- bare Ru(0001) versus hydroxylated monoclinic ZrO2(-111), with 4.5 bridging OH per nm², initial uptake of bis(ethylcyclopentadienyl)ruthenium after the inhibitor trimethoxy(propyl)silane (100 Pa; a full layer wherever it stays), precursor at 10 Pa: transition-state theory on optB88-vdW//r2SCAN+rVV10 (no better than guessing on published processes) (remark: r2SCAN+rVV10 missed its lab check on sticking probabilities; first steps on ideal surfaces, not a film's selectivity; this approach missed its lab check on selectivity; uptake on Ru(0001) is rough; uptake on ZrO2 may be too low) log10 of the uptake rate on Ru(0001) over that on ZrO2 (150 °C) 35.3, log10 of the uptake rate on Ru(0001) over that on ZrO2 (250 °C) 28.6, log10 of the uptake rate on Ru(0001) over that on ZrO2 (350 °C) 24.1